First-principles data

Compound, Space group, System, Theory, Remark, Result
wurtzite GaN, -, "oxygen at the nitrogen position neighboring a missing nitrogen atom, charge +1, spin 1/2, about Cs symmetry, nucleus: N with 4 Ga at 1.93 to 1.97 Å, 3.61 Å from the atom with the most spin, mean of 2 alike", DFT-HSE06, -, l = 1 component of the spin population in the atom's PAW sphere 0.013 electrons
β-Ga2O3, C2/m, "Ir on Ga's site, charge +2, spin 1, on the Ga site with 6 O at a mean 2.00 Å, about Cs symmetry, nucleus: Ga with 6 O at 1.90 to 2.21 Å, 3.17 Å from the atom with the most spin, mean of 2 alike", PBEsol on HSE06 geometries, -, ⁶⁹Ga quadrupole coupling constant 13.2 MHz; Voronoi spin population of the atom 0.007 electrons
tetragonal GeO₂, -, ruthenium at the germanium position, DD-RSH-CAM, less sure for a partly filled d or f shell; the host's gap may be too wide, donor level (0/+1) above E_v 1.71 eV; donor level (0/+1) below E_c 3.48 eV; acceptor level (−1/0) above E_v 3.68 eV; acceptor level (−1/0) below E_c 1.52 eV
α-cristobalite SiO2(101) with 4.9 single silanols per nm², -, "band of the Zn-C stretch of CH2 bonded to C and Zn (one mode per cell) at the reacting site after the step O-SiMe3* + ZnEt2 → O-ZnEt* + SiMe3Et (earlier: SiMe3(NMe2) binds at O-H and loses NMe2 as HNMe2), 1.6 nm² cell", DFT-PBEsol, the product may have lower forms, average bond length for the stretching mode 1.921 Å
Al₃Hf, "I4/mmm, no. 139", "0.2 at.% excess Hf, D022 structure", RPBE + transition-state theory with r2SCAN vibrations, the same calculation in r2SCAN missed its lab check on diffusion in compounds; a lower path may exist, activation energy for net-transport (non-tracer) diffusion of Hf in the basal plane at 300 °C 2.59 eV; log10 of the mass-transport (not tracer) diffusion coefficient of Hf in cm²/s at 100 °C in the basal plane -38.8; log10 of the mass-transport (not tracer) diffusion coefficient of Hf in cm²/s at 300 °C in the basal plane -26.7; log10 of the mass-transport (not tracer) diffusion coefficient of Hf in cm²/s at 400 °C in the basal plane -23.3
"monoclinic HfO₂(-111), initially bare, with O replaced by S at 3.1 per nm²", -, "recoil ejection of S from the surface, kick along the outward normal to the S atom, which has 2 S-Hf bonds to the surface and is outermost, 1.31 nm² cell at 0 K, one trajectory after a recoil of 7.964 eV", r2SCAN molecular dynamics, -, force pulling the S atom back toward the surface at 7.99 fs 3.80 eV/Å; force pulling the S atom back toward the surface at 17.16 fs 3.89 eV/Å; force pulling the S atom back toward the surface at 26.46 fs 3.16 eV/Å; force pulling the S atom back toward the surface at 40.28 fs 1.41 eV/Å; force pulling the S atom back toward the surface at 56.77 fs 0.87 eV/Å; force pulling the S atom back toward the surface at 74.75 fs 0.58 eV/Å
HfZrO₄, "Pc, no. 7", "fluorine at the oxygen position neighboring lanthanum at the zirconium position, polar orthorhombic phase, Hf and Zr in alternate (001) planes, charge -1, spin 1/2, on the O site with 1 Hf and 2 Zr at a mean 2.11 Å, about C1 symmetry, nucleus: O with 2 Hf at 2.13 to 2.19 Å and 2 Zr at 2.14 to 2.17 Å, 2.17 Å from the atom with the most spin", PBEsol on HSE06 geometries, this charge is never the stable one, "¹⁷O hyperfine coupling (A_xx + A_yy + A_zz)/3 0.15 MHz; axial component of the ¹⁷O hyperfine tensor, (A∥ − A_iso)/2 -5.77 MHz; ¹⁷O quadrupolar coupling constant C_Q -0.81 MHz; Voronoi spin population of the atom 0.073 electrons"
AlH₂I* → AlHI* + H* on Al/Cu-terminated η2-CuAl(001) (axes b < c < a), -, -, r2SCAN+rVV10//rev-vdW-DF2, "the same calculation in rev-vdW-DF2 missed its lab check; a lower path, on which other bonds change too, may exist; the barrier may be too low, as DFT didn't follow the whole path", "activation energy (E_a) relative to the adsorbed reactant state 0.80 eV; apparent activation barrier, referenced to the gas-phase reactant -1.66 eV"
[GeOF(OH)]²⁻ dissolved in water, -, "trigonal pyramidal, singlet", B3LYP-D4/C-PCM with no outer waters, -, length of the O–H bond to the most positive H atom 0.970 Å; ZPVE 41.0 kJ/mol; germanium coordination number (CN) 3
"Si0.5Ge0.5(100)-(2×1), with one Cl on each dimer atom", -, "C atom (in C2H6Al; bonded to 3 H and Al; one of 2 alike) of reacted AlMe3 (split into C2H6AlCl (with Cl from the slab, on Cl) and CH3 (on Si)), coverage 0.82 per nm²", r2SCAN ΔSCF on r2SCAN+rVV10 geometries, "its lab check passed, but had no case like this; one random arrangement of the alloy; other products may be lower", "C 1s core ionization energy (relative to the vacuum level of the surface with no adsorbate, calibrated using one experimental peak) 288.47 eV"
wurtzite AlN, -, "germanium at the aluminum position neighboring magnesium at the aluminum position, charge 0, atom: Mg with 4 N at 2.01 to 2.05 Å, part of the defect", PBEsol ΔSCF on r2SCAN geometries, "such values missed their lab check, which had only other elements; the frozen core may make Mg's shifts 10 to 20% too large", ΔE_B(Mg 2p) relative to Mg_Al (q = -1) 0.54 eV
Ga in place of one Si atom 2.3 Å below the Mo/Si-terminated tetragonal MoSi2(110) surface, -, -, rev-vdW-DF2, -, height of the gallium atom over the uppermost atoms of the pristine surface -2.25 Å; displacement Δr of Ga from its nominal lattice site 0.03 Å; shortest Ga–Si distance 2.58 Å; shortest Ga–Mo distance 2.62 Å; Bader charge of the gallium atom 0.10 e; maximum host-atom displacement Δr_max 0.10 Å
MgSiO₃ (amorphous), -, "one Kr atom, at one cell's lowest site, centred 2.61 Å from the nearest atom of the undisturbed glass, closest contact Kr to Mg 2.64 Å", PBE0-D3(BJ) on r2SCAN+rVV10 geometries, not checked against measurements; a learned potential made the glass; bonds of the glass change, "insertion energy (from the gas phase, negative when bound) 0.61 eV"
Ni at the Σ11 (332)[1-10] symmetric tilt grain boundary of fcc Cu, -, "most stable site, one solute atom per 1.20 nm²", DFT-r2SCAN, -, minimum Ni-Cu distance from the solute 2.39 Å; net atomic charge of the Ni solute (Bader) -0.07 e; V_Voronoi of the Ni solute 11.3 Å3
amorphous GaZnO_x (Ga/Zn = 1/1), -, "O atom (bonded to 1 Ga and 3 Zn; 3.27 Å from the defect) at an O vacancy (charge 0; the missing O was bonded to 1 Ga and 2 Zn; nearest metals Zn at 1.4 Å, Ga at 1.7 Å, Zn at 1.9 Å, Ga at 3.1 Å and Ga at 3.4 Å)", DFT-r2SCAN, not checked against measurements; a learned potential made the glass; with the core hole its sign may differ, "ΔE_B(O 1s, initial state) with respect to the pristine-film O average 0.38 eV; change in the atom's initial-state O 1s binding energy on introducing the defect -0.23 eV"
substitution of Si by Cl at the coincidence interface formed by the Si-terminated (111) surface of CoSi₂ and the Ta-terminated (0001) surface of WC-type TaN, -, "substituting on the most compressed Si site, one solute atom per 0.86 nm², matched at 7:12 surface cells, rotated by 10.9°, TaN strained by -2.2% and -2.2%", DFT-r2SCAN, "not checked against measurements; an idealized interface, with no sites tried inside the TaN; the solute relaxes over 1 Å off that site", "bulk-to-segregation-site energy difference for the solute, substitutional in bulk CoSi₂ as reference (negative = exothermic segregation) -0.18 eV"